Compound; Symmetry; System; Method; Remark; Result
Ba2As; Fm-3m; (110) surface, 16.4 Å film; MACE-MPA-0 (machine-learned potential); -; surface energy per unit area 0.31 J m-2
In2Al2NP3; P3m1; neutral N-on-P antisite (next to 4 Al), 32-atom cell; DFT-r2SCAN; -; "avg. 1NN radial relaxation around the defect (+ outward, − inward) -0.317 angstrom; maximum change in position of a host atom 0.370 angstrom"
Ca₂CdBi₂; No. 36; In_Cd defect, 1 in 6; DFT-HSE06; -; calculated energy gap between occupied and unoccupied states 0.000 eV
FrMnBr₃; No. 194; Cl_Br defect, 1 in 18; DD-r²SCANH; not the ground state; "calculated largest energy gap near the Fermi level 5.625 eV; calculated energy gap between occupied and unoccupied states 5.625 eV; total magnetic moment per cell 30 μ_B; highest spin magnetic moment among all atomic sites 4.602 μ_B"